DFT results

Compound	Symmetry	Functional	Formation enthalpy [eV/atom]
BiPd₂LaSb	P4/nmm	r2SCAN	-0.86
PdLa₂As₂	P6₃/mmc	r2SCAN+rVV10	-1.57